r²SCAN run on amorphous In-Ga-Zn-O (In:Ga:Zn = 5:1:3), In atom (bonded to 5 O; 2.95 Å from the defect) at an O vacancy (charge +2; the missing O was bonded to 1 Ga and 2 Zn; nearest metals Zn at 2.4 Å, Zn at 2.5 Å, Ga at 2.7 Å, In at 2.9 Å and Ga at 3.4 Å) (remark: not checked against measurements; a learned potential made the glass; without the cell's charged background, about 0.2 eV higher per unit of positive charge; with the core hole its sign may differ) finished: initial-state In 1s core-level binding energy shift relative to the In average in the defect-free film = 0.43 eV, In 1s binding energy shift without final-state effects, relative to the same atom in the absence of the defect = -0.11 eV